Simulation summary

With r²SCAN, for the best-conducting or the mean polarisation, we obtain for rhombohedral NbW4 (R-3m) (remark: above a zero of ε1 at 2.13 eV that is too damped to count) an energy of the lowest-lying plasmon mode for the most conducting or the mean polarization of 15.30 eV.
Calculations on Heusler Co2HfSn (Fm-3m) with r²SCAN, for the best-conducting or the mean polarisation (remark: above a zero of ε1 at 0.69 eV that is too damped to count) yield an energy of the lowest-lying plasmon mode for the most conducting or the mean polarization of 17.78 eV.
Calculations on Y3Cu2Ga3 (Cmcm) with r²SCAN, for the best-conducting or the mean polarisation (remark: above a zero of ε1 at 2.17 eV that is too damped to count) yield an energy of the lowest-lying plasmon mode for the most conducting or the mean polarization of 13.71 eV.
With r²SCAN, for the best-conducting or the mean polarisation, we obtain for SrLaBi (I4/mmm) (remark: above a zero of ε1 at 1.35 eV that is too damped to count) an energy of the lowest-lying plasmon mode for the most conducting or the mean polarization of 10.62 eV.